First-principles data

[r2SCAN] low quartz (silica), Cu_i–Mg_Si, lowest-energy configuration for each charge state (remark: not checked against measurements): ΔV_rel (q = -1, EF = EV) = 28.5 Å³, relaxation volume of the defect with charge -1, electron chemical potential at the CBM = 13.6 Å³, formation energy shift per percent of tensile biaxial (001) strain, q = -1, at EF = EV = -149 meV/%, strain derivative of the defect formation energy for uniaxial stress along [100] (tensile strain positive), charge state -1, EF at the VBM, minimum over defect orientations = -94 meV/%, upper limit over orientations of the formation energy vs. tensile strain slope, uniaxial stress along [100], charge -1, Fermi energy at the valence band edge = -12 meV/%
[HSE06] alpha-alumina, Zn_Al–C_Al, charge -1, spin 1/2, about C1 symmetry, nucleus: Al with 6 O at 1.75 to 2.12 Å, 3.09 Å from the atom with the most spin (remark: the sign means little, as η is near 1): ²⁷Al nuclear quadrupole coupling constant (NQCC) = -7.80 MHz, quadrupolar asymmetry parameter ηQ = 0.90
[LDA on r²SCAN+rVV10 geometries] short-circuited V(001)/PbZr0.5Ti0.5O3(001)/V(001) capacitor with a tetragonal P4mm film, 17 cation planes thick, ending in (Zr,Ti)O2, ordered alloy, bcc V strained to fit the film, abrupt single-domain model (remark: not checked against measurements; the electrode is strained by up to 5.3%; carriers spilled into the film in r2SCAN+rVV10, so barriers and fields reflect a pinned band edge, not the interface): out-of-plane electric field in the film (negative when opposite to the polarization) = -0.7 MV/cm
[rev-vdW-DF2] hydroxylated (-111) face of monoclinic-phase HfO2 with singly coordinated OH at 2.3 nm⁻² and bridging OH at 2.3 nm⁻², band of the antisymmetric Hf-O stretch of O bonded to two Hf (mixed with the bend of OH bonded to two Hf; one mode per cell) at the reacting site after the step O-H* + HfCp2Cl2 → O-Hf(C5H5)2Cl* + HCl, lateral cell size 1.3 nm² (remark: the product may have lower forms): average length of the stretching bonds = 1.970 Å
[r2SCAN] hexagonal La2O3 in P-3m1, Al on La's site next to Sr on La's site, charge -1: ⟨q_Bader⟩ over 3 O atoms at 4.3 Å from the defect centre = -1.42 e, atoms-in-molecules (AIM) charge of one oxygen atom 4.8 Å from the defect's center = -1.37 e, atoms-in-molecules (AIM) charge of one oxygen atom 5.3 Å from the defect's center = -1.41 e, atoms-in-molecules (AIM) charge of one lanthanum atom 5.8 Å from the defect's center = 2.08 e
[r2SCAN] indium zinc oxide (amorphous, 5 In per 1 Zn), 11 non-hydroxyl O atoms (those within 4 Å of the defect) at interstitial H (charge +1; as a hydroxyl; nearest metals In at 2.6 Å, In at 2.6 Å, In at 2.6 Å, In at 2.8 Å and Zn at 2.8 Å) (remark: not checked against measurements; a learned potential made the glass; includes a lasting rearrangement of the glass; without the cell's charged background, about 0.2 eV higher per unit of positive charge): mean initial-state ΔEB(O 1s) relative to the same atoms with no defect = -0.06 eV
[PBEsol ΔSCF on r²SCAN geometries] argutite (germanium dioxide), Sb_Ge–F_O, charge 0, atom: Sb with 5 O at 2.02 to 2.16 Å and 1 F at 2.35 Å, part of the defect (remark: such values missed their lab check, which had only other elements): Sb 3d XPS chemical shift vs. Sb on the Ge site (q = +1) = -2.14 eV
[rev-vdW-DF2 on r²SCAN+rVV10 geometries] ZnSnO3 (amorphous), reaction Zn-O + H2 → Zn-H + H-O of one molecule with one Zn-O bond, one reaction site chosen for a low transition state: 2 Å bond, attacked Zn 4-fold coordinated by O, leaving O linked to 1 Zn and 2 Sn, making angles of 102° and 117° with the bond (remark: the same calculation in r2SCAN+rVV10 missed its lab check on reaction energies; a learned potential made the glass; other bonds change too; the search is unsure in glasses with a metal; reducing the cations instead may be far more favourable): reaction energy relative to the gas-phase molecule and the pristine glass (negative = exothermic) = 0.72 eV
[r²SCAN ΔSCF on HSE06 geometries] amorphous Al2O3 on (-201) β-Ga2O3, O atom (bonded to 3 Al at 1.80 to 1.88 Å; 2.5 Å from the defect's centre; 1.9 Å into the amorphous Al2O3 from the interface) at an O vacancy (charge 0; 1.0 Å into the amorphous Al2O3 from the interface) in a stack (remark: atoms' shifts narrowly missed their lab check; one small model of the interface; the glass has partly ordered; includes this model's interface dipole): O 1s binding-energy shift (ΔEB) with respect to the average line in the β-Ga2O3 without the defect = 0.11 eV
[LAK ΔSCF on r²SCAN geometries] indium gallium oxide (amorphous, 1 In per 5 Ga), O atom (neighbours Ga at 1.98 Å (which has 5 O), Ga at 1.99 Å (5 O), In at 2.08 Å (4 O)), defect-free, melt-quenched sample 7 (remark: not checked against measurements; a learned potential made the glass): O 1s XPS binding energy shift vs. the mean over O atoms in the defect-free film = -0.84 eV
[harmonic transition-state theory on rev-vdW-DF2] elementary step N2H4* → NH2NH* + H* on the Ru(0001) surface precovered by 3.1 Me-amd nm⁻², 1.59 nm² cell, Me-amd: N,N'-dimethylacetamidinate (remark: this method missed its lab check on clean surfaces' barriers): log10 k_fwd (s⁻¹) at 200 °C = 7.3, log10 k_fwd (s⁻¹) at 300 °C = 8.3, log10 k_fwd (s⁻¹) at 400 °C = 9.0, base-10 logarithm of the per-site reverse rate constant in s⁻¹ at 300 °C and unit coverages = 0.1
[DD-PBE0 on r²SCAN geometries] amorphous Al3O3N with one added Rh atom, average of the lowest-energy sites of the cells (remark: not checked against measurements; a learned potential made the glass; an electronic state is unsure): (3+/2+) thermodynamic transition level above the valence band edge = 1.49 eV